Simulation summary

Calculations on Pd₈AuSn₂ (#71) with MACE-MPA-0 (machine-learned potential) yield a G_VRH of 39.26 GPa, a Hill Young's modulus EH of 107.2 GPa, a Poisson's ratio (Hill) of 0.365, a polycrystalline longitudinal elastic wave velocity vl of 4.035 km s⁻¹, an aggregate shear-wave velocity VS of 1.862 km s⁻¹ and a Debye characteristic temperature from elastic data of 242.2 K.

Calculations on Ga2SiTe (I-42d) with PET-OMat-S+D3(BJ) (machine-learned potential) yield a G_VRH of 29.48 GPa, a Hill Young's modulus EH of 74.51 GPa, an elastic constant C11 of 79.18 GPa, an elastic constant C12 of 40.46 GPa, an elastic constant C13 of 38.56 GPa and an elastic constant C33 of 79.52 GPa.

Calculations on Sr₄ZnCdGe₄O₂S₁₂ (#81) with SevenNet-0 (machine-learned potential) yield a G_VRH of 16.81 GPa, a Hill Young's modulus EH of 44.04 GPa, a maximum phonon frequency at Γ (simulation cell) of 600.9 cm⁻¹, an excess enthalpy over a mechanical mixture of P4̄21m Sr₂ZnGe₂OS₆ and P4̄21m Sr₂CdGe₂OS₆ of 1.013 meV per atom, a Poisson's ratio (Hill) of 0.310 and a polycrystalline longitudinal elastic wave velocity vl of 4.167 km s⁻¹.

Calculations on PtCd₂Ag₂ (#8) with PET-OMat-S (machine-learned potential) yield a G_VRH of 24.68 GPa, a Hill Young's modulus EH of 68.11 GPa, a maximum phonon frequency at Γ (simulation cell) of 146.3 cm⁻¹, an excess enthalpy over a mechanical mixture of I4/m PtAg₄ and I4/m PtCd₄ of -55.29 meV per atom, a Poisson's ratio (Hill) of 0.380 and a polycrystalline longitudinal elastic wave velocity vl of 3.329 km s⁻¹.